Calculated properties

Calculations on Au2Ga3La2 (C2/m) with DFT-r2SCAN yield an interband ε2 (0.5 eV) of 74, an interband ε2 (0.75 eV) of 52, an interband ε2 (1 eV) of 39, an interband ε2 (1.25 eV) of 34, an interband ε2 (1.5 eV) of 26 and an interband ε2 (2 eV) of 22.

Calculations on Ni14CuSi (Amm2) with DFT-r2SCAN yield a volume of 10.6 Å³/atom.

Calculations on Bi2ZnO6 (P-31m) with DFT-HSE06 yield a calculated least direct gap of 1.18 eV, a calculated band gap with spin-orbit coupling of 1.20 eV and a calculated least direct gap with spin-orbit coupling of 1.22 eV. As measured, Bi2ZnO6 (P42/mnm) has a band gap of 1.8 eV (approximate, n-type conducting) and a band gap of 1.8 eV (approximate, n-type conductor).

Calculations on ScNbNi14 (P4/mmm) with DFT-r2SCAN yield a mean Bader charge (Sc) of 1.50 e, a mean Bader charge (Nb) of 1.24 e and a mean Bader charge (Ni) of -0.20 e.